Simulation summary

| Crystal | Symmetry | Theory | Remark | Result |
|---|---|---|---|---|
| Ti₆Ir₅Cu | Cmmm, orthorhombic | r2SCAN | - | average net Bader charge per Ti atom 1.50 e; average net Bader charge per Ir atom -1.68 e; average net Bader charge per Cu atom -0.57 e |
| Pb₅Zr₃Ti₂O₁₅ (PZT 60/40) | Cmm2, orthorhombic | r2SCAN | - | effective hole mass parallel to a 0.49 m_0; hole effective mass along the b axis 0.52 m_0; hole mass parallel to the c-axis 1.2 m_0 |
| ScAg₃Zn₈ | P3m1, trigonal | r2SCAN | - | average net Bader charge per Sc atom 1.54 e; average net Bader charge per Ag atom -0.21 e; average net Bader charge per Zn atom -0.11 e |
| PuCu2 | Imma | r2SCAN | - | EFG Vzz (Cu) 4.11 ×10²¹ V/m²; EFG asymmetry parameter η at the Cu site 0.46; abs(CQ) for Cu 21.9 MHz; max. NQR freq. (Cu) 11.3 MHz |
| CuMnScSe₃ | P2₁/m, monoclinic | r2SCAN | - | density-of-states mass of conduction electrons 0.70 m_0; CB effective density of states at 300 K 1.5e+19 cm⁻³; energy difference from the first conduction band to the next with the same spin 0.17 eV; effective hole mass 0.91 m_0; effective hole mass for density of states calculations 2.4 m_0; effective DOS Nv (T = 300 K) 9.2e+19 cm⁻³ |
| CsRbSiTeSe₂ | C2/m, monoclinic | r2SCAN+rVV10 | - | hole effective mass along the b axis 1.0 m_0; valence-band hole effective mass at an angle of 13° to the reciprocal axis c* 1.2 m_0; effective hole mass along a direction 13° from the a axis 2.8 m_0 |
| KCu₂VBr₈ | P1̄, triclinic | HSE06 | - | calculated Eg (direct) 0.60 eV |
| TaMoCo₆ | Pmm2, orthorhombic | r2SCAN | - | Ta 5d PDOS per atom integrated over occupied states 4.2; band center ε_5d − EF of occupied Ta states -3.07 eV; Mo 4d PDOS per atom integrated over occupied states 5.4; band center ε_4d − EF of occupied Mo states -3.08 eV; Co 3d PDOS per atom integrated over occupied states 7.7; band center ε_3d − EF of occupied Co states -2.59 eV |
| elpasolite Cs₂NaSmF₆ | - | r2SCAN shifted to the HSE06 gap | 4f levels left out | n(0) 1.50; electronic dielectric constant 2.26; refractive index at 589 nm 1.51; Abbe no. 85; direct absorption onset at α = 1 μm⁻¹ 9.11 eV; calculated absorption onset relative to the band gap 0.01 eV |
| HgVO3 | P-1 | r2SCAN+rVV10 | - | EFG Vzz (V) -2.02 ×10²¹ V/m²; EFG asymmetry parameter η at the V site 0.40; abs(CQ) for V 2.54 MHz; max. NQR freq. (V) 0.535 MHz |
| Ti₃VC₂Sb₂ | P3m1, trigonal | r2SCAN | - | real part of the dielectric function at 633 nm -3.9; imaginary dielectric function ε2(633 nm) 18 |
| Ba₂Ga₃Al₄Ge | P4̄m2, tetragonal | r2SCAN | - | density of states at the Fermi level 0.22 per eV per atom |